{"compound": "InP", "space_group": "F-43m", "system": "tin on the indium sublattice at the P-core 90° Shockley partial dislocation, Burgers vector 1/6⟨112⟩, line along ⟨110⟩, glide plane (111), core structure: glide set, with the double-period reconstruction, one defect per 16.7 Å of line", "method": "r2SCAN", "Sn nearest-neighbour distance at the dislocation core (q = +1) [angstrom]": 2.50, "Löwdin charge on Sn at the dislocation core in charge state +1 [e]": 0.60, "separation between the most favourable binding site and the centre of the dislocation core in charge state +1 [angstrom]": 6.5, "excess Voronoi volume, in the undecorated dislocation core, of the lowest-energy site for defect charge +1 [%]": -3.4}